DFT-LDA predicts that PtZnGe2 [P-3m1] has a mass per unit volume of 9.791 g/cc, an average nearest-neighbor distance ⟨dNN⟩ of 2.539 Å, an a-axis lattice constant of 3.963 Å, a length of lattice vector c of 5.060 Å and an average distance from the Ge site to its 6 nearest neighbors of 2.617 Å.

GGA-PBE gives ZrHfMn [Imma] a mass per unit volume of 9.729 g/cc, an average nearest-neighbor distance ⟨dNN⟩ of 2.707 Å, an a-axis lattice constant of 5.294 Å, a unit-cell edge length b of 5.981 Å, a length of lattice vector c of 7.001 Å and an average distance from the Hf site to its 12 nearest neighbors of 2.950 Å.